Computed values

ZrIr3 (110) (Pm-3m)/antimony trisulfide (100) (Pnma) junction / r2SCAN+rVV10 / shortest distance across 2.28 Å / interface dipole -0.01 eV
ScPd/O-terminated diamond (100) stack / r2SCAN with HSE06 band edges (remark: this method failed its lab check) / electron barrier 3.15 eV / hole barrier 2.15 eV
P3121 GeO2(10-10) on Cmc21 Ca3Ti2O7(110) / r2SCAN+rVV10 / shortest distance across 1.75 Å
In0.5625Al0.4375As0.3125P0.6875/In0.6875Ga0.3125P on InP(001) / HSE06 + spin-orbit coupling / electron barrier from the first layer into the second -0.358 eV / hole barrier from the first layer into the second -0.113 eV / computed first layer's gap 1.800 eV / computed second layer's gap 1.329 eV